{"compound": "Mg2GeO4", "space_group": "Fd-3m, no. 227", "system": "Cd_Ge, 1 in 8", "method": "optPBE-vdW", "theoretical largest spacing between adjacent energy levels near the Fermi level [eV]": 2.762, "theoretical energy gap between occupied and unoccupied states [eV]": 0.000, "experimental value": "Mg2GeO4 (spinel, Fd-3m): optical gap 5.1 eV (film, spectroscopic ellipsometry)"}
{"compound": "Ga4GeSb2Te", "space_group": "I-42m", "system": "In substituting for Ga, 1 in 16", "method": "HSEsol", "theoretical largest spacing between adjacent energy levels near the Fermi level [eV]": 0.689, "theoretical energy gap between occupied and unoccupied states [eV]": 0.689}
{"compound": "MgTiTa2O8", "space_group": "C2", "system": "Nb substituting for Ti, 1 in 4", "method": "PBEsol", "remark": "doubtful: the moment doesn't fit the electron count, so bands are partly filled on this k-mesh", "theoretical largest spacing between adjacent energy levels near the Fermi level [eV]": 2.999, "theoretical energy gap between occupied and unoccupied states [eV]": 0.000}
{"compound": "Ga3P2As", "space_group": "Pmn2_1, no. 31", "system": "Sb_As, 1 in 4", "method": "SOGGA", "theoretical largest spacing between adjacent energy levels near the Fermi level [eV]": 0.804, "theoretical energy gap between occupied and unoccupied states [eV]": 0.804}